Computed values

## VAlB₄ (vanadium aluminum boride) [Pmmm, no. 47], in the TaAlB₄ lattice
LAK results
electronic DOS in a window of about ±0.2 eV centered on the Fermi energy: 0.371 states/eV per atom

## PdIrGe (palladium iridium germanide) [P4/nmm, no. 129], in the PdNiGe lattice
PBEsol results
electronic DOS in a window of about ±0.2 eV centered on the Fermi energy: 0.627 states/eV per atom

## NbW intermetallic [Cmmm, no. 65], under 3 GPa pressure
revPBE results
electronic DOS in a window of about ±0.2 eV centered on the Fermi energy: 0.655 states/eV per atom

## InBNP [P3m1, no. 156]
revTPSS results
electronic DOS in a window of about ±0.2 eV centered on the Fermi energy: 0.348 states/eV per atom

## CoCuSbP [P3m1], +1% biaxial strain in the (11-20) plane
PBE results
electronic DOS in a window of about ±0.2 eV centered on the Fermi energy: 0.536 states/eV per atom
Fermi velocity averaged over the Fermi surface: 4.987 10⁵ m/s
energy relative to the unstrained structure: 1.253 meV/atom
⟨σ∥⟩ (tension positive): 1.305 GPa

## Ti2GeSi [P4/mmm], at 8 GPa
revTPSS results
electronic DOS in a window of about ±0.2 eV centered on the Fermi energy: 0.544 states/eV per atom

## SrTi2HfO6 [R32]
LDA results
electronic DOS in a window of about ±0.2 eV centered on the Fermi energy: 0.544 states/eV per atom
electron spin polarization in an energy window around EF: 16.84 %
largest on-site spin moment: 0.384 Bohr magnetons

## CrPb intermetallic [P6₃/mmc, no. 194]
PBE results
remark: not the ground state
electronic DOS in a window of about ±0.2 eV centered on the Fermi energy: 0.812 states/eV per atom
electron spin polarization in an energy window around EF: -12.72 %
largest on-site spin moment: 3.357 Bohr magnetons

## TiVGe₂ (titanium vanadium germanide) [Pmm2, no. 25]
WC results
electronic DOS in a window of about ±0.2 eV centered on the Fermi energy: 0.638 states/eV per atom
Fermi velocity averaged over the Fermi surface: 4.056 10⁵ m/s

## Ga2NP [P-6m2]
r2SCAN+rVV10 results
remark: doubtful
electronic DOS in a window of about ±0.2 eV centered on the Fermi energy: 0.037 states/eV per atom

## CrMnS2 [Imm2]
LDA results
electronic DOS in a window of about ±0.2 eV centered on the Fermi energy: 0.860 states/eV per atom
electron spin polarization in an energy window around EF: -6.38 %
largest on-site spin moment: 3.438 Bohr magnetons

## TiSnSe₄ (titanium tin selenide) [P3m1, no. 156], in the TiSnS₄ lattice
LDA results
electronic DOS in a window of about ±0.2 eV centered on the Fermi energy: 0.270 states/eV per atom

## CaPbNb₂O₆ (calcium lead niobium oxide) [Amm2, no. 38], [100] axis strained uniaxially by -3%
PBEsol results
electronic DOS in a window of about ±0.2 eV centered on the Fermi energy: 0.320 states/eV per atom
energy relative to the unstrained structure: 12.38 meV/atom
longitudinal stress in uniaxial tension (+) or compression (−): -10.92 GPa

## Cu₆PtGa intermetallic [P4/mmm, no. 123], -1% isotropic strain within the (110) plane
RPBE results
electronic DOS in a window of about ±0.2 eV centered on the Fermi energy: 0.345 states/eV per atom

## Ti₃V₂N₅ (titanium vanadium nitride) [Immm, no. 71], [100] axis strained uniaxially by -1.5%
WC results
electronic DOS in a window of about ±0.2 eV centered on the Fermi energy: 0.620 states/eV per atom

## IrAgGa₆ intermetallic [P6̄m2, no. 187], under 4 GPa pressure
optB88-vdW results
electronic DOS in a window of about ±0.2 eV centered on the Fermi energy: 0.389 states/eV per atom

## Zr₃Mo₃Si₂ (zirconium molybdenum silicide) [R32, no. 155], -2% isotropic strain within the (0001) plane
PBE results
electronic DOS in a window of about ±0.2 eV centered on the Fermi energy: 1.106 states/eV per atom

## Nb₂BAs [P6₃/mmc, no. 194]
r2SCAN results
electronic DOS in a window of about ±0.2 eV centered on the Fermi energy: 0.287 states/eV per atom

## TiNbAlC (titanium niobium aluminum carbide) [P3̄m1, no. 164], [0001] axis strained uniaxially by +1.2%
PBE results
electronic DOS in a window of about ±0.2 eV centered on the Fermi energy: 0.310 states/eV per atom
energy relative to the unstrained structure: 1.519 meV/atom
longitudinal stress in uniaxial tension (+) or compression (−): 2.917 GPa

## Cr2B [I4/mcm]
PBEsol results
electronic DOS in a window of about ±0.2 eV centered on the Fermi energy: 0.866 states/eV per atom

## PdPtSe2 [P-3m1]
PBEsol results
electronic DOS in a window of about ±0.2 eV centered on the Fermi energy: 0.509 states/eV per atom
isotropic shear modulus μ (Hill approximation): 9.79 GPa
modulus of elasticity (Hill average): 28.69 GPa
elastic constant C11: 152.5 GPa
elastic constant C12: 140.1 GPa
elastic constant C13: 112.7 GPa

## VCo₃ intermetallic [I4/mmm, no. 139]
PBE results
electronic DOS in a window of about ±0.2 eV centered on the Fermi energy: 1.068 states/eV per atom
Fermi velocity averaged over the Fermi surface: 2.497 10⁵ m/s
electron spin polarization in an energy window around EF: -38.97 %
largest on-site spin moment: 1.114 Bohr magnetons

## WReS3Te [P3m1]
PBE results
electronic DOS in a window of about ±0.2 eV centered on the Fermi energy: 0.475 states/eV per atom
largest on-site spin moment: 0.000 Bohr magnetons
electron spin polarization in an energy window around EF: 6.75 %

## Pd₅AlI₂ (palladium aluminum iodide), 2D form
PBE results
electronic DOS in a window of about ±0.2 eV centered on the Fermi energy: 0.365 states/eV per atom

## NbMoCN [P3m1], +0.5% uniaxial strain along [0001]
LAK results
electronic DOS in a window of about ±0.2 eV centered on the Fermi energy: 0.280 states/eV per atom
Fermi velocity averaged over the Fermi surface: 3.730 10⁵ m/s

## Mg₂AuIn intermetallic [Pmm2, no. 25], -1% isotropic strain within the (010) plane
WC results
electronic DOS in a window of about ±0.2 eV centered on the Fermi energy: 0.311 states/eV per atom
Fermi velocity averaged over the Fermi surface: 10.15 10⁵ m/s

## TaMo intermetallic [Cmmm, no. 65], in the WMo lattice
PBE results
electronic DOS in a window of about ±0.2 eV centered on the Fermi energy: 0.645 states/eV per atom
Fermi velocity averaged over the Fermi surface: 7.175 10⁵ m/s

## PtPd₂Cd intermetallic [C2/m, no. 12], (100) in-plane biaxial strain of +2.25%, no out-of-plane cell relaxation
PBEsol results
electronic DOS in a window of about ±0.2 eV centered on the Fermi energy: 0.896 states/eV per atom
Fermi velocity averaged over the Fermi surface: 3.138 10⁵ m/s
⟨σ∥⟩ (tension positive): 7.784 GPa

## LaGe (lanthanum germanide) [Pnma, no. 62]
r2SCAN results
electronic DOS in a window of about ±0.2 eV centered on the Fermi energy: 0.767 states/eV per atom

## Nb₃Mo₃CoAg intermetallic [R3, no. 146], +1.5% isotropic strain within the (0001) plane
PBE results
electronic DOS in a window of about ±0.2 eV centered on the Fermi energy: 1.154 states/eV per atom
electron spin polarization in an energy window around EF: 9.98 %
largest on-site spin moment: 0.990 Bohr magnetons
energy relative to the unstrained structure: 4.950 meV/atom
⟨σ∥⟩ (tension positive): 3.378 GPa

## FeCoCu intermetallic [P3m1, no. 156]
WC results
electronic DOS in a window of about ±0.2 eV centered on the Fermi energy: 1.060 states/eV per atom
Fermi velocity averaged over the Fermi surface: 2.711 10⁵ m/s
electron spin polarization in an energy window around EF: -29.89 %
largest on-site spin moment: 1.986 Bohr magnetons

## La₂GeMoN₄ [P6̄m2, no. 187]
LAK results
remark: doubtful
electronic DOS in a window of about ±0.2 eV centered on the Fermi energy: 0.145 states/eV per atom